DFT results

r2SCAN gives Ru2IrGa3 (P4/mmm) a formation energy of -0.40 eV atom⁻¹.
r2SCAN predicts that ScNi4Al (F-43m) has a formation energy of -0.47 eV atom⁻¹.
r2SCAN gives NdAuSn (P6_3mc) a formation energy of -0.93 eV atom⁻¹.
r2SCAN gives LaRuRhGa2 (I-4m2) a formation energy of -0.72 eV atom⁻¹.
r2SCAN gives SrAuAl2 (Cmcm) a formation energy of -0.58 eV atom⁻¹.
r2SCAN predicts that Zr2TiIr2In3 (Amm2) has a formation energy of -0.67 eV atom⁻¹.
r2SCAN gives MgIrAsO6 (P-31c) a formation energy of -1.50 eV atom⁻¹.
r2SCAN predicts that La3MgN3 (P4/mmm) has a formation energy of -1.25 eV atom⁻¹.
r2SCAN+rVV10 predicts that C15H10Br2O (P-1) has a formation energy of 0.05 eV atom⁻¹.
r2SCAN predicts that Sc3ZrCo2 (Pmc2_1) has a formation energy of -0.12 eV atom⁻¹.
r2SCAN gives Zn4AsNBr2 (I-4) a formation energy of -0.49 eV atom⁻¹.
r2SCAN predicts that TiRhGa2 (Cmcm) has a formation energy of -0.60 eV atom⁻¹.